r2SCAN+rVV10 predicts that a 4-atom Zn cluster on TiN(111), with a full layer of NH in the places of the next N (unreacted with the surface) (remark: this method missed its lab check; an idealized termination) has a heaped or upright minus flat-lying energy difference of -0.71 eV.
rev-vdW-DF2 predicts that an Zn cluster (n = 5) deposited on α-cristobalite SiO2(101) with 4.9 Q³ (single) silanols per nm² (unreacted with the surface) (remark: the same calculation in r2SCAN+rVV10 missed its lab check; a larger cell may hold a lower, longer shape; the flat form isn't level) has a heaped or upright minus flat-lying energy difference of -0.22 eV.
PBEsol predicts that Zn_5 cluster on Si(100)-(2×1) with H on both dimer atoms, one apiece (unreacted with the surface) (remark: the same calculation in r2SCAN+rVV10 missed its lab check) has a heaped or upright minus flat-lying energy difference of 0.29 eV.
PBEsol gives the Pt_5 cluster supported on bare rutile TiO2(110) (unreacted with the surface) (remark: the same calculation in r2SCAN+rVV10 missed its lab check; depends on the slab's thickness) a heaped or upright minus flat-lying energy difference of -0.71 eV.
r2SCAN+rVV10 predicts that Ta4 cluster on Pt(111) (unreacted with the surface) (remark: this method missed its lab check; rests on an intact structure that is metastable against reacting with the surface; the program warned about an electronic state) has a heaped or upright minus flat-lying energy difference of 1.13 eV.